DFT results

1. theta-Al2O3, nitrogen substituting for oxygen adjacent to magnesium substituting for aluminum, charge +1, spin 1/2, on the O site with 3 Al at a mean 1.83 Å and the Al site with 6 O at a mean 1.93 Å, about C1 symmetry, nucleus: O with 3 Al at 1.76 to 1.88 Å, 2.56 Å from the atom with the most spin: HSE06 hybrid DFT ¹⁷O A-tensor eigenvalue of smallest magnitude -3.26 MHz, oxygen-17 hyperfine interaction tensor eigenvalue with the middle absolute value -3.33 MHz, principal component of A(¹⁷O) with the largest absolute value -17.4 MHz, core-polarization contribution to the ¹⁷O isotropic hyperfine coupling constant 3.44 MHz